[LAK with a full core hole on r2SCAN geometries] amorphous InGaZnO4 of low density (5.53 g/cm³), O atom (neighbours Ga at 1.77 Å (which has 3 O), In at 2.18 Å (5 O), In at 2.21 Å (5 O); 2.66 Å from the defect) at an O vacancy (charge +2; the missing O was bonded to 1 In, 1 Ga and 2 Zn; nearest metals Ga at 2.4 Å, In at 2.5 Å, Zn at 2.5 Å, Zn at 2.8 Å and Ga at 3.2 Å), 1 eV broadening, energy scale calibrated to ZnO's measured peak (remark: such values missed their lab check; a learned potential made the glass): onset of the O K-edge absorption (where the cross-section reaches 0.25 Mb) = 530.83 eV, centroid of the O K-edge absorption (over 528 to 548 eV) = 538.21 eV, peak energy of the O K-edge absorption (1st of 4 peaks) = 532.2 eV, peak energy of the O K-edge absorption (2nd of 4 peaks) = 538.1 eV, peak energy of the O K-edge absorption (3rd of 4 peaks) = 540.7 eV, peak energy of the O K-edge absorption (4th of 4 peaks) = 545.5 eV